1. Si(100)-(2×1), with one NH2 and one H on each dimer, and every NH2 on the same side of the row, band of the Si-N stretch of NH2 bonded to Si (mixed with the motion of the slab's own bonds; one mode per cell) at the reacting site after the step N-H* + MoO2Cl2 → N-MoO2Cl* + HCl, 1.2 nm² cell: GGA-PBEsol (remark: not checked against measurements; the product may have lower forms; rough, from few k-points) per-cell infrared absorption intensity summed over x and y in the surface plane 13 km/mol